Calculated properties

gas-phase ligand exchange SiH3N(CH3)2 + Si(CH3)3(N(CH3)2) → SiH2(N(CH3)2)2 + SiH(CH3)3 by ωB97M-V//ωB97X-D3(BJ) (remark: not checked against measurements) → reaction enthalpy at 298 K -12.6 kJ/mol, Gibbs energy of reaction at 100 °C and 1 bar -7.3 kJ/mol, Gibbs energy of reaction at 200 °C and 1 bar -5.5 kJ/mol, Gibbs energy of reaction at 300 °C and 1 bar -3.6 kJ/mol, Gibbs energy of reaction at 400 °C and 1 bar -1.7 kJ/mol